First-principles data

With DFT (r2SCAN), we obtain for rubidium hexafluorotantalate (RbTaF6) (Fm-3m) (under uniaxial strain of -1% in the [001] direction) a total energy per atom referenced to zero strain of 0.320 meV per atom and a tension-positive uniaxial stress of -0.404 GPa.
Calculations on thorium nitride bromide (ThNBr) (P4/nmm) (under biaxial strain of -1.5% in the (001) plane) with PET-OMat-S (machine-learned potential) yield a total energy per atom referenced to zero strain of 5.795 meV per atom and an average in-plane stress (tensile positive) of -2.568 GPa.
With rVV10, we obtain for GaGeTe (C2/m) (+0.75% uniaxial strain along [100]) (remark: doubtful: it relaxed to a cell whose proportions differ from the given one's by over 8%) a total energy per atom referenced to zero strain of 0.362 meV per atom and a tension-positive uniaxial stress of 0.527 GPa.
With PET-OMat-S+D3(BJ) (machine-learned potential), we obtain for TeS2 (R-3m) (+1.2% uniaxial strain along [11-20]) a total energy per atom referenced to zero strain of 0.716 meV per atom and a tension-positive uniaxial stress of 0.785 GPa.
With Stillinger-Weber (force field), we obtain for Hg3 S5 Se3 Zn5 (P3m1) (under biaxial strain of +2.4% in the (0001) plane) a total energy per atom referenced to zero strain of 9.632 meV per atom and an average in-plane stress (tensile positive) of 2.843 GPa.
Calculations on K1 Rh1 Se2 (R3m) (under biaxial strain of +3% in the (0001) plane) with DFT (r2SCAN) yield a total energy per atom referenced to zero strain of 16.40 meV per atom and an average in-plane stress (tensile positive) of 3.681 GPa.
Calculations on Ge1 Si3 (I-42d) (under uniaxial strain of -1.5% in the [100] direction) with DFT (PBEsol) yield a total energy per atom referenced to zero strain of 1.652 meV per atom and a tension-positive uniaxial stress of -1.688 GPa.
With Stillinger-Weber (force field), we obtain for Cd2 Se3 Zn1 (P3m1) (-3% strain along [0001], no Poisson relaxation) a total energy per atom referenced to zero strain of 7.464 meV per atom and a tension-positive uniaxial stress of -3.200 GPa.
With DFT (PBEsol), we obtain for cuprite (cuprous oxide) (under uniaxial strain of +1.5% in the [110] direction) a total energy per atom referenced to zero strain of 0.126 meV per atom and a tension-positive uniaxial stress of 0.219 GPa.
With SevenNet-l3i5 (machine-learned potential), we obtain for Br1 Cl1 I1 La1 (Pm) (sheared by +2.25% between the [100] and [010] axes) a total energy per atom referenced to zero strain of 0.905 meV per atom and a shear stress component of 0.387 GPa.
Calculations on Br4 Cu2 K1 Li1 (I222) (under uniaxial strain of +1% in the [010] direction) with CHGNet 0.3.0 (machine-learned potential) yield a total energy per atom referenced to zero strain of 0.093 meV per atom and a tension-positive uniaxial stress of 0.104 GPa.
With DFT (r2SCAN), we obtain for Ga1 In1 O6 Sc2 (P-3m1) (-3% strain along [0001], no Poisson relaxation) a total energy per atom referenced to zero strain of 10.29 meV per atom and a tension-positive uniaxial stress of -8.738 GPa.
Calculations on Br5 Ca2 Cd1 I1 (Cm) (+2.4% strain along [010], no Poisson relaxation) with PET-OMAD-S+D3(BJ) (machine-learned potential) yield a total energy per atom referenced to zero strain of 2.350 meV per atom and a tension-positive uniaxial stress of 1.026 GPa.
Calculations on Al4 As3 N1 (Amm2) (under biaxial strain of +1% in the (010) plane) with hybrid DFT (HSE06) yield a total energy per atom referenced to zero strain of 2.005 meV per atom and an average in-plane stress (tensile positive) of 1.661 GPa.
With optPBE-vdW, we obtain for antiperovskite Ca3SnO (Pm-3m) ((110)-plane biaxial strain: +2.25%, cell clamped out of plane) a total energy per atom referenced to zero strain of 9.200 meV per atom and an average in-plane stress (tensile positive) of 2.901 GPa.
With SevenNet-0 (machine-learned potential), we obtain for F6 Na1 Rh1 (R-3) (under biaxial strain of -0.8% in the (0001) plane) (remark: doubtful: it relaxed to a cell whose proportions differ from the given one's by over 8%) a total energy per atom referenced to zero strain of 0.055 meV per atom and an average in-plane stress (tensile positive) of -0.069 GPa.